DFT results

[DFT-r2SCAN] tetragonal LaAuGa₅ in P4/mmm, neutral lanthanum antisite on the gallium site (La_Ga) (12-fold site), supercell size: 28 atoms: mean outward shift of the defect site's first shell of neighbours = 0.163 Å, largest shift of a host atom = 0.939 Å